DFT results

Task: estimate the DD-PBE0 on HSE06 geometries result for the Sn_Ge-V_Si complex in zinc blende Si0.5Ge0.5 (an ordered alloy, charge -1, spin 1/2, about Cs symmetry) (remark: sensitive to the k-mesh).
Answer: total spin-up minus spin-down population of the Ge atoms 0.55 electrons, total spin-up minus spin-down population of the Si atoms 0.45 electrons and total spin-up minus spin-down population of the Sn atoms 0.01 electrons

Q: What does DD-PBE0 on HSE06 geometries give for the Ge_Y-H_i complex in cubic Y2O3 (charge -1, spin 1/2, on the Y site with 6 O at a mean 2.28 Å, about C1 symmetry) (remark: this charge is never the stable one)?
A: The total spin-up minus spin-down population of the Ge atoms is 0.45 electrons, the total spin-up minus spin-down population of the H atoms is 0.14 electrons, the total spin-up minus spin-down population of the O atoms is 0.28 electrons and the total spin-up minus spin-down population of the Y atoms is 0.12 electrons.